Q: What does r2SCAN ΔSCF give for the O atom (of those within 4 Å) whose 1s level changes most at an O vacancy holding one H (charge +1) in amorphous InGaZnO_x (In/Ga/Zn molar ratio 1/1/4) (remark: not checked against measurements; a learned potential made the glass; some sites include a lasting rearrangement of the glass)?
A: The 1-sigma scatter of the oxygen 1s core-electron binding energy shift (ΔCEBE) across 12 sites is 0.40 eV.

Task: estimate the r2SCAN result for the Zr vacancy on Si-terminated C49 ZrSi2(021) (ideal cut) (remark: not checked against measurements; its lowest form is Si vacancy plus Si on Zr's site; a lower path may exist; a lower form of the defect may exist; may not be converged with the cell's size; another, rearranged cut of this plane is lower; this ideal face wouldn't be stable in equilibrium; an unusually large prefactor, for which the harmonic approximation is untested).
Answer: Vineyard pre-exponential factor of the jump rate along [100] 190000 THz

Q: What does r2SCAN give for an O atom (bonded to 1 In, 1 Ga and 1 Zn; 3.31 Å from the defect) at interstitial H (charge +1; as a hydroxyl; nearest metals Ga at 2.4 Å, Zn at 2.5 Å, Ga at 3.2 Å, In at 3.3 Å and In at 3.6 Å) in amorphous In-Ga-Zn oxide (In:Ga:Zn = 1:1:2) (remark: such values missed their lab check; a learned potential made the glass)?
A: The ¹⁷O quadrupole coupling constant (C_Q) is 4.42 MHz and the quadrupolar asymmetry parameter ηQ is 0.48.

Q: What does rev-vdW-DF2 give for C2H4 overlayer on Rh(111) (1.01 nm² cell)?
A: The Φ at 1.0 adsorbates per nm² is 4.94 eV, the adsorbate Bader charge, averaged over the adlayer, at 1.0 adsorbates/nm² is -0.03 e, the Φ at 2.0 adsorbates per nm² is 4.58 eV, the adsorbate Bader charge, averaged over the adlayer, at 2.0 adsorbates/nm² is -0.06 e, the Φ at 3.0 adsorbates per nm² is 4.30 eV and the adsorbate Bader charge, averaged over the adlayer, at 3.0 adsorbates/nm² is -0.09 e.

Q: What does B3LYP-D4/C-PCM give for the first transition state in the aqueous cleavage of the Si-N bond of Si(OH)2-NH in the ring Si(OH)2NH(SiH2NH)2 (a cluster model of silicon nitride) by acid hydrolysis with H3O⁺ (3 further explicit waters, etchant at 1 mol/L, associative path; at this point: Si-O forms)?
A: The length of the Si–N bond to the leaving group is 1.887 angstrom, the absolute value of the imaginary frequency is 97 cm⁻¹, the length of the forming Si–O bond is 2.456 angstrom and the ∠(incoming group···central atom–leaving group) is 173 °.

Q: What does RPBE//rev-vdW-DF2 give for decomposition of adsorbed CCC to adsorbed C2 and adsorbed atomic carbon on Al-terminated Al3Ta(110) (remark: the surface itself rearranges)?
A: The energy barrier for the surface reaction from the adsorbed initial state is 3.09 eV.

Q: What does HSE06 on r2SCAN+rVV10 geometries give for Sc-substituted m-phase Hf0.5Zr0.5O2 (P21/c) with a Sc cation fraction of 12.5% and a compensating O-vacancy fraction of 3.12% (stress-free, one quasi-random Hf14Zr14Sc4O62 cell) (remark: not checked against measurements)?
A: The highest occupied level relative to that of the polar Pca2_1 phase, aligned at the anions is 0.03 eV and the ΔEC relative to the polar Pca21 phase (aligned at the anions) is -0.22 eV.

Task: estimate the r2SCAN + T-matrix and Boltzmann transport result for N on the P site (N_P) in cubic InP (F-43m) (neutral) (remark: this method missed its lab check).
Answer: defect concentration for a 10% reduction in lattice thermal conductivity at 300 K 1.5e+19 cm⁻³ and defect concentration for a 50% reduction in lattice thermal conductivity at 300 K 2.3e+20 cm⁻³

Q: What does HSE06 on r2SCAN+rVV10 geometries give for 2H-WS2:Cl (P63/mmc, 6.25% S-site substitution, [Cl] = 2.3×10²¹ cm⁻³) (bulk layered crystal, periodic array of neutral dopants, at the undoped r2SCAN+rVV10 lattice, no spin-orbit coupling) (remark: not checked against measurements; one dopant per cell can't show mixed charge states)?
A: The number of free electrons per dopant atom is 1.

Task: estimate the r2SCAN result for an In atom (bonded to 5 O; 2.72 Å from the defect) at an O vacancy (charge +2; the missing O was bonded to 3 In; nearest metals In at 2.2 Å, In at 2.6 Å, In at 2.7 Å, In at 3.4 Å and In at 3.7 Å) in amorphous In2O3 (remark: not checked against measurements; a learned potential made the glass; includes a lasting rearrangement of the glass; without the cell's charged background, about 0.2 eV higher per unit of positive charge; with the core hole its sign may differ).
Answer: In 1s XPS binding energy shift (initial-state approximation) referenced to the mean of all In sites in the defect-free film 0.41 eV and initial-state chemical shift of the In 1s XPS binding energy from the same atom's defect-free value 0.30 eV

Q: What does r2SCAN with spin–orbit coupling give for Li4Sr3Sb4 (Immm) (r2SCAN structure, axes a < b < c) (remark: without dispersion, so weakly bound layers or chains may lie too far apart)?
A: The product of bulk resistivity and electron mean free path for current along a, with constant mean free path is 155 ×10⁻¹⁶ Ω m², the (ρ₀λ)_b, constant mean free path is 73.3 ×10⁻¹⁶ Ω m², the (ρ₀λ)_c, constant mean free path is 556 ×10⁻¹⁶ Ω m² and the ρλ (constant λ, from direction-averaged σ) is 137 ×10⁻¹⁶ Ω m².

Task: estimate the harmonic transition-state theory on RPBE//rev-vdW-DF2 result for the reaction CHNH* → CNH* + H* on Ru(10-11).
Answer: log10 k_fwd (s⁻¹) at 200 °C 6.4, log10 k_fwd (s⁻¹) at 300 °C 7.7, log10 k_fwd (s⁻¹) at 400 °C 8.6 and log10(k_rev/s⁻¹) at 300 °C, per site at unit coverages 6.0

Task: estimate the r2SCAN result for wurtzite Ga0.75Sc0.25N alloyed with Al at 25% of the cation sites (stress-free, one quasi-random Ga24Sc12Al12N48 cell, uniform polarization reversal through the layered hexagonal structure) (remark: not checked against measurements).
Answer: barrier height for polarization switching 234.1 meV per formula unit and energy difference between the reversed and initial states at fixed dopant positions 1.9 meV per formula unit

Q: What does transition-state theory on rev-vdW-DF2//r2SCAN+rVV10 give for the reaction [C4H10O3Si]H* + MoCl5 → [C4H10O3Si]MoCl4* + HCl at a full inhibitor layer of butyltrihydroxysilane (bound by Si(nBu)(OH)3 → SiC4H11O3* + ½ H2; 5.6 per nm²) on clean TiN (100) facet (1.78 nm² cell, gas at 10 Pa) (remark: not checked against measurements; from a constrained structure, not a true saddle; its electronic state is in doubt; the adsorbed precursor is ionized, so this holds only at about one per cell; the final products' energy is unknown; with estimated vibrations)?
A: The log10 of the net rate per site in s⁻¹ at 250 °C, ignoring competing reactions is -49.8, the log10 of the net rate per site in s⁻¹ at 400 °C, ignoring competing reactions is -39.2 and the log10 of the net rate per site in s⁻¹ at 550 °C, ignoring competing reactions is -32.4.

Task: estimate the r2SCAN+rVV10 result for the reaction [CH3O3S]* + Hf(NMe2)4 → NMe2* + [CH3O3S]Hf(NMe2)3 (Hf(NMe2)4 = tetrakis(dimethylamido)hafnium) at a full inhibitor layer of methanesulfonic acid (bound by MeSO3H + OH* → CH3SO3* + H2O; 3.4 per nm²) on amorphous SiO2 surface bearing 4.1 OH groups per nm² (1.45 nm² cell) (remark: not checked against measurements; one patch of a glass that a learned potential made; the separated products may be too high; the slab has a lower form).
Answer: reaction energy including product desorption, relative to the separated reactants -0.65 eV

Task: estimate the harmonic transition-state theory on r2SCAN+rVV10//rev-vdW-DF2 result for the decomposition of *CCCC to *CCC and *C over PtSi(011) with Si termination (axis convention b < a < c) (remark: the same calculation in rev-vdW-DF2 missed its lab check on barriers; the surface itself rearranges).
Answer: log10 k_fwd (s⁻¹) at 200 °C -20.4, log10 k_fwd (s⁻¹) at 300 °C -14.6, log10 k_fwd (s⁻¹) at 400 °C -10.6 and log10(k_rev/s⁻¹) at 300 °C, per site at unit coverages 4.4

Task: estimate the HSE06 on r2SCAN+rVV10 geometries result for 3.12 cat.% Gd + 3.12 cat.% Sc co-doped tetragonal Hf0.5Zr0.5O2 (P42/nmc) with compensating O vacancies on 1.56% of O sites (stress-free, one quasi-random Hf15Zr15GdScO63 cell) (remark: not checked against measurements; 4f levels left out).
Answer: highest occupied level relative to that of the polar Pca2_1 phase, aligned at the anions -0.11 eV and ΔEC relative to the polar Pca21 phase (aligned at the anions) 0.76 eV

Task: estimate the r2SCAN result for an In atom (bonded to 5 O; 2.90 Å from the defect) at interstitial H (charge -1; as H on metal; nearest metals Zn at 1.7 Å, Zn at 1.7 Å, Zn at 2.9 Å, In at 2.9 Å and Zn at 3.1 Å) in amorphous In-Zn-O with In:Zn = 1:3 (remark: such values missed their lab check, which had only other elements; a learned potential made the glass; usually not the lowest form at this charge).
Answer: ¹¹⁵In NQCC (C_Q) 302 MHz and quadrupolar asymmetry parameter ηQ 0.76

Q: What does r2SCAN give for an O atom (bonded to 2 In, 1 Ga and 1 Zn; to 2 In and 1 Ga without the defect; 3.66 Å from the defect) at an O vacancy holding one H (charge -1; as H on metal; the missing O was bonded to 2 In and 2 Zn; nearest metals Zn at 1.9 Å, In at 1.9 Å, Zn at 2.3 Å, In at 2.6 Å and Zn at 3.7 Å) in amorphous InGaZnO_x (In/Ga/Zn molar ratio 2/1/3) (remark: such values missed their lab check; a learned potential made the glass; it may ionize in a larger cell; metals trap two of the electrons, and in HSE06 such forms are almost never as stable as charge +1)?
A: The ¹⁷O quadrupole coupling constant (C_Q) is -2.76 MHz and the quadrupolar asymmetry parameter ηQ is 0.23.

Q: What does PBE0-D3(BJ)//ωB97X-D3(BJ) give for the vapor-phase conversion of SiHCl3 and CH3 into SiCl3 and CH4 by an abstraction mechanism?
A: The enthalpy change from reactants to products at 298 K is -61.4 kJ/mol.

Task: estimate the LDA result for layered hexagonal (held flat) GaN with Sc on 25% of the cation sites (clamped to the wurtzite phase's (0001) plane at -1% biaxial strain, one quasi-random Ga36Sc12N48 cell) (remark: not checked against measurements).
Answer: cell parameter a 3.206 angstrom and cell parameter c 4.922 angstrom

Task: estimate the r2SCAN + transition-state theory result for O-site vacancy in 1:2 In:Ga amorphous oxide (cation atomic ratio) (180-atom sample no. 6) (remark: a learned potential made the glass; not checked against measurements; corrected for the glass's own relaxation).
Answer: activation energy of the defect's diffusivity at charge +2, 100 to 400 °C 1.64 eV and log10 of the Arrhenius prefactor of the diffusivity in cm²/s for charge +2 between 100 and 400 °C 0.0

Task: estimate the ωB97M-V/C-PCM//B3LYP-D4 result for the aqueous Si(NH2)3-OSiH3 + H3PO4 reaction (Si–O cleavage, silicon oxynitride cluster model) (3 further explicit waters, etchant at 1 mol/L, an alternative to the lowest path found, associative path) (remark: this method missed its lab check).
Answer: ΔG‡ at 25 °C (maximum rise in G from the reactants or any prior minimum) 113.4 kJ/mol

Q: What does RPBE//PBE0-D3(BJ) give for the gas-phase reaction AlH2(acac) → AlH2 + acac (acac: acetylacetonate) (remark: not checked against measurements)?
A: The molar enthalpy of reaction at 298 K is 501.9 kJ/mol.

Task: estimate the DLPNO-CCSD(T)/CBS//B3LYP-D4 plus ωB97M-V/SMD solvation result for the aqueous oxidation of the Si-H bond of Si(SiH3)(CH3)(OH)-H (a cluster model of silicon with carbon) by HO2⁻ (3 further explicit waters, etchant at 1 mol/L, multistep oxidation) (remark: this method missed its lab check; the change with temperature is unreliable).
Answer: per-bond log10 TST rate (rate in s⁻¹) for 1 M etchant at T = 80 °C 4.3

Task: estimate the PBEsol result for MoSi2-type Ti2Pd (r2SCAN structure).
Answer: G/A (ballistic) across (001) 0.603 ×10¹⁵ S/m², G/A (ballistic) across (100) 0.722 ×10¹⁵ S/m², G/A (ballistic) across (110) 0.696 ×10¹⁵ S/m², G/A (ballistic) across (101) 0.705 ×10¹⁵ S/m² and G/A (ballistic) across (111) 0.694 ×10¹⁵ S/m²

Task: estimate the ωB97M-V//r2SCAN+rVV10 result for the reaction Zn* + 2 F* + 2 C2H6(g) → Zn vacancy + Zn(C2H5)2(g) + 2 HF(g) at a top Zn atom (originally bonded to 5 F) on (110) ZnF2 (1.65 nm² cell) (remark: r2SCAN+rVV10 missed its lab check on which materials etch).
Answer: overall reaction energy, normalised to the number of atoms removed 5.82 eV

Q: What does LAK on r2SCAN geometries give for an O atom (bonded to 3 In and 1 Zn; 3.49 Å from the defect) at an O vacancy holding one H (charge -1; as H on metal; the missing O was bonded to 3 In and 1 Zn; nearest metals In at 1.7 Å, In at 2.3 Å, In at 2.5 Å, In at 2.5 Å and Zn at 3.5 Å) in amorphous In-Zn-O with In:Zn = 1:1 (remark: such values missed their lab check; a learned potential made the glass; it may ionize in a larger cell; metals trap two of the electrons, and in HSE06 such forms are almost never as stable as charge +1)?
A: The ¹⁷O quadrupole coupling constant (C_Q) is -2.36 MHz.

Q: What does r2SCAN+rVV10 give for 25 cation% B-doped layered hexagonal AlN (buckling suppressed, dopants filling complete columns parallel to c) (stress-free, Al36B12N48 cell)?
A: The effective CN of Al is 3.5, the average bond length of Al is 1.865 angstrom, the effective CN of B is 2.9, the average bond length of B is 1.561 angstrom, the effective CN of N is 2.8 and the average bond length of N is 1.731 angstrom.

Q: What does HSE06 give for tetragonal (P42/nmc) ZrO2 co-doped with 12.5 at.% Y and 6.25 at.% Mo (cation basis) (stress-free, one quasi-random Zr26Y4Mo2O64 cell) (remark: not checked against measurements; the tetragonal cell is distorted, and is tetragonal only on average)?
A: The shortest cell edge in the pseudocubic setting is 5.108 angstrom, the intermediate pseudo-cubic cell parameter is 5.125 angstrom and the longest pseudocubic lattice constant is 5.224 angstrom.

Q: What does HSE06//r2SCAN+rVV10 give for the removal of one surface atom as H2O(g) on α-Al2O3 (0001), hydroxylated to 15.3 bridging OH per nm², with 2.9 HF adsorbed per nm² (1.37 nm² cell) (remark: not checked against measurements; a rebuilt layer, which a real surface needn't reach; an upper bound)?
A: The minimum removal energy over the sites sampled, any ligands coming from the surface is 0.50 eV.

Task: estimate the transition-state theory on optB88-vdW//r2SCAN+rVV10 result for tetrakis(dimethylamido)zirconium adsorbed on amorphous HfO2 surface bearing 6.7 OH groups per nm² (1.19 nm² cell) (remark: not checked against measurements; one patch of a glass that a learned potential made).
Answer: Arrhenius activation energy Ea,des for desorption of the intact molecule, T = 250 °C 1.05 eV, lg(k_des/s⁻¹), molecular desorption, T = 150 °C 7.2, lg(k_des/s⁻¹), molecular desorption, T = 250 °C 9.7, lg(k_des/s⁻¹), molecular desorption, T = 350 °C 11.3 and lg(k_des/s⁻¹), molecular desorption, T = 450 °C 12.4